Cs2VCl4F2 (space group No. 12) / r²SCAN+rVV10 / density: 3.35 g/cm³ / energy above competing phases: -5 meV/atom / cohesive energy: 3.92 eV/atom
L10 MnNi (space group P4/mmm) / PBE / density: 8.07 g/cm³ / energy above competing phases: -45 meV/atom / cohesive energy: 4.48 eV/atom / states at Fermi level: 0.21 per eV per atom
TiPtGa (space group No. 194), spin-paired calculation / r²SCAN / density: 11.40 g/cm³ / cohesive energy: 5.29 eV/atom / states at Fermi level: 0.54 per eV per atom
Cu2CrO5 (space group No. 15) / r²SCAN+U / density: 4.72 g/cm³